4H-carborundum, B on the Si site next to Ga on the Si site, 4H phase, net charge -1, total spin 1/2, both on silicon h sites, approximate point group C1
functional: PBEsol on HSE06 geometries
net spin on all the B atoms: 0.01 electrons
net spin on all the C atoms: 0.86 electrons
net spin on all the Ga atoms: 0.05 electrons
net spin on all the Si atoms: 0.07 electrons

h-boron nitride, Mg on the B site next to a N-on-B antisite, defect charge +2, spin quantum number S = 1/2, quasi-C1 symmetry, lattice fixed at experiment
functional: r2SCAN on HSE06 geometries
net spin on all the B atoms: 0.01 electrons
net spin on all the Mg atoms: 0.00 electrons
net spin on all the N atoms: 0.99 electrons